PBEsol+DMFT gives Cr2FeGaN in P4/mmm a largest local d moment surviving at long times in the paramagnet of 2.101 Bohr magnetons and a max. d-shell μ_inst of 2.837 Bohr magnetons.

PBEsol+DMFT gives Ir substituting for Pt (site 2 of 3) in Fe2Pt5Ni3 in P4/mmm (10% Ir) a largest local d moment surviving at long times in the paramagnet of 2.699 Bohr magnetons and a max. d-shell μ_inst of 2.906 Bohr magnetons.

PBEsol+DMFT gives K2Li2RhO4 in C2/m a largest local d moment surviving at long times in the paramagnet of 0.759 Bohr magnetons and a max. d-shell μ_inst of 1.414 Bohr magnetons.

PBEsol+DMFT gives ordered CaRhFeAs0.5P1.5 in C2 a largest local d moment surviving at long times in the paramagnet of 0.510 Bohr magnetons, a max. d-shell μ_inst of 1.782 Bohr magnetons and a m*/m_band of 1.427.

PBEsol+DMFT predicts that Sn substituting for Sb in Ba2NiSbO6 in Fm-3m (1 in 4) has a largest local d moment surviving at long times in the paramagnet of 0.953 Bohr magnetons and a max. d-shell μ_inst of 1.481 Bohr magnetons.

PBEsol+DMFT gives neutral Rh on the Na site (site 2 of 2) in Na2LiRhCl6 in R3 (30-atom simulation cell) a largest local d moment surviving at long times in the paramagnet of 0.913 Bohr magnetons and a max. d-shell μ_inst of 1.248 Bohr magnetons.

PBEsol+DMFT gives a neutral Ir-site vacancy in TaIrCoAl in R3m (32-atom simulation cell) a largest local d moment surviving at long times in the paramagnet of 1.467 Bohr magnetons and a max. d-shell μ_inst of 1.849 Bohr magnetons.

PBEsol+DMFT gives a neutral Pt vacancy (site 1 of 5) in CoPt5 in Amm2 (36-atom cell) a largest local d moment surviving at long times in the paramagnet of 1.866 Bohr magnetons and a max. d-shell μ_inst of 2.019 Bohr magnetons.

PBEsol+DMFT gives a Rh atom occupying a Ta lattice site in WC-type tantalum(III) nitride (sublattice concentration 1/18) a largest local d moment surviving at long times in the paramagnet of 0.050 Bohr magnetons and a max. d-shell μ_inst of 1.214 Bohr magnetons.

PBEsol+DMFT predicts that MgCr4S8 in R-3m has a largest local d moment surviving at long times in the paramagnet of 2.892 Bohr magnetons and a max. d-shell μ_inst of 3.168 Bohr magnetons.

PBEsol+DMFT predicts that a Ta atom occupying a Nb lattice site in NbB3 in C2/c (x_Ta = 25%) has a largest local d moment surviving at long times in the paramagnet of 0.073 Bohr magnetons and a max. d-shell μ_inst of 1.676 Bohr magnetons.

PBEsol+DMFT predicts that V2OH4 in C2/m has a largest local d moment surviving at long times in the paramagnet of 0.471 Bohr magnetons, a max. d-shell μ_inst of 1.872 Bohr magnetons and a m*/m_band of 1.598.

PBEsol+DMFT gives Fe4Pt in I4/m a largest local d moment surviving at long times in the paramagnet of 2.281 Bohr magnetons and a max. d-shell μ_inst of 2.614 Bohr magnetons.

PBEsol+DMFT predicts that FeGe5N6O3 in P1 (closely spaced dopants) has a largest local d moment surviving at long times in the paramagnet of 4.353 Bohr magnetons and a max. d-shell μ_inst of 4.424 Bohr magnetons.

PBEsol+DMFT gives Ca2RhN2 in I4/mmm a largest local d moment surviving at long times in the paramagnet of 0.269 Bohr magnetons, a max. d-shell μ_inst of 1.279 Bohr magnetons and a m*/m_band of 1.201.

PBEsol+DMFT predicts that the (001) facet of TaRh in P2/m (film thickness 4.5 Å) has a largest local d moment surviving at long times in the paramagnet of 0.049 Bohr magnetons, a max. d-shell μ_inst of 1.260 Bohr magnetons and a m*/m_band of 1.037.

PBEsol+DMFT gives a neutral Pd vacancy (site 1 of 2) in CrPtPd6 in P4/mmm (32-atom cell) a largest local d moment surviving at long times in the paramagnet of 4.285 Bohr magnetons and a max. d-shell μ_inst of 4.382 Bohr magnetons.

PBEsol+DMFT predicts that Hf4CoAg in P4/mmm has a largest local d moment surviving at long times in the paramagnet of 0.533 Bohr magnetons and a max. d-shell μ_inst of 1.508 Bohr magnetons.

PBEsol+DMFT gives SrRuFeO6 in P312 a largest local d moment surviving at long times in the paramagnet of 2.890 Bohr magnetons and a max. d-shell μ_inst of 3.136 Bohr magnetons.

PBEsol+DMFT predicts that the (101) facet of Cu2SiSe4 in I-42m (film thickness 4.7 Å) has a largest local d moment surviving at long times in the paramagnet of 0.041 Bohr magnetons, a max. d-shell μ_inst of 0.407 Bohr magnetons and a m*/m_band of 1.010.

PBEsol+DMFT gives a (111) film of Mn3Sb (t ≈ 9 Å, outermost Mn atoms replaced with Rh) a largest local d moment surviving at long times in the paramagnet of 2.732 Bohr magnetons and a max. d-shell μ_inst of 3.116 Bohr magnetons.

PBEsol+DMFT gives the (010) facet of SrCoTeO5 in C2/c (film thickness 9.4 Å) a largest local d moment surviving at long times in the paramagnet of 2.883 Bohr magnetons and a max. d-shell μ_inst of 2.923 Bohr magnetons.

PBEsol+DMFT gives a neutral Ir-site vacancy (next to 8 Co and 4 Rh) in Ir2RhCo4Ni in P4/mmm (32-atom simulation cell) a largest local d moment surviving at long times in the paramagnet of 0.741 Bohr magnetons and a max. d-shell μ_inst of 1.636 Bohr magnetons.

PBEsol+DMFT predicts that the (110) facet of HfNbMnCo in F-43m (film thickness 6.5 Å) has a largest local d moment surviving at long times in the paramagnet of 2.448 Bohr magnetons and a max. d-shell μ_inst of 2.943 Bohr magnetons.